DFT results

Calculations on gaseous Si(OMe)2(OtBu)⁺ (singlet, cation of: (tert-butoxo)dimethoxosilicon) with ωB97X-D3(BJ) yield a ZPE correction of 5.845 eV.

With ωB97X-D3(BJ), we obtain for gaseous NbOF⁻ (quartet, anion of: fluorooxoniobium) (remark: a ground state's spin is unsure) a ZPE correction of 0.100 eV.

Calculations on gaseous YCl3(OH2)⁺ (doublet, cation of: aquatrichloroyttrium) with ωB97X-D3(BJ) yield a ZPE correction of 0.759 eV, a lowest normal-mode frequency (harmonic) of 16 1/cm and a maximum harmonic vibrational wavenumber of 3836 1/cm.

With ωB97X-D3(BJ), we obtain for gaseous FeI2(CO)4⁻ (doublet, anion of: tetracarbonyldiiodoiron) a ZPE correction of 0.951 eV.

With ωB97X-D3(BJ), we obtain for gaseous WI2⁺ (quartet, cation of: tungsten diiodide) a ZPE correction of 0.034 eV.

With ωB97X-D3(BJ), we obtain for gaseous AuMe(CNMe)⁻ (doublet, anion of: methyl(methyl isocyanide)gold) a ZPE correction of 2.193 eV.

Calculations on gaseous InF2I (name: difluoroiodoindium) with ωB97X-D3(BJ) yield a ZPE correction of 0.113 eV.

With ωB97X-D3(BJ), we obtain for gaseous GaH(OtBu)⁻ (singlet, anion of: (tert-butoxo)hydridogallium) a ZPE correction of 3.530 eV.